With r2SCAN+rVV10 with HSE06 band edges, we obtain for bismuth oxyiodide monolayer/rhodium ditelluride (remark: this method failed a lab check: a barrier's change between two contacts, against spectra) a Schottky barrier height for holes of 1.846 eV.
Calculations on amorphous Al0.6Y0.4O1.5 on 4H-SiC with r2SCAN with hybrid band edges (remark: a learned potential made the glass) yield a VBO (4H-SiC relative to Al0.6Y0.4O1.5) of 2.74 eV.